Computed values

We ran r2SCAN meta-GGA on PbTlI2Br (#47) (at a pressure of 2 GPa) (remark: doubtful) and found that its mean electron mass is 0.54 electron masses.
When PbMg4S3Se2 (I4mm) is calculated with PET-OMAD-S (machine-learned potential), the energy of formation is -1.2 eV per atom.
We ran WC on C15 TiCo2 (Fd-3m) and found that its density of states within about 0.2 eV of the Fermi level is 1.402 states/eV per atom.
When SnTi2Ca2O8 (#12) is calculated with r2SCAN meta-GGA, the energy of formation is -3.0 eV per atom.
We ran DFT (PBEsol) on NiIrFeNb (#47) (-1.5% isotropic strain within the (001) plane) and found that its volume is 13 Å³ per atom.
We ran PET-OMat-S+D3(BJ) (machine-learned potential) on Hg4Mg4S7Se (#156) (remark: without LO-TO splitting) and found that its top optical phonon is 379 cm⁻¹.
When Ga2CoTi6 (#189) is calculated with DFT-LDA, the density of states within about 0.2 eV of the Fermi level is 1.359 states/eV per atom.
When Sc5HfMn4 (P4/mmm) is calculated with r2SCAN meta-GGA, the bulk modulus is 65 GPa.
We ran HSE06 hybrid DFT on CdPb2S3 (#139) (+1.5% isotropic strain within the (110) plane) and found that its lattice constant a is 4.192 Å, its lattice constant c is 17.54 Å, its density is 6.714 g/cm³, its mean distance to the nearest neighbour is 2.665 Å, its shortest distance from S to its first shell of neighbours is 2.584 Å and its longest distance from S to its first shell of neighbours is 3.439 Å.
We ran r2SCAN meta-GGA on Mg2Sn2PbTe5 (#107) and found that its calculated smallest direct gap is 0.802 eV.
We ran r2SCAN meta-GGA on In3Pt2 (#164) (uniaxial strain ∥ [0001]: -1.5%) and found that its mean transverse strain is 0.578 %.
We ran MACE-MPA-0 (machine-learned potential) on Bi2ZnBa2 (#72) (uniaxial strain ∥ [010]: +2.4%) and found that its energy relative to the unstrained cell is 3.283 meV/atom and its uniaxial stress, positive in tension is 1.101 GPa.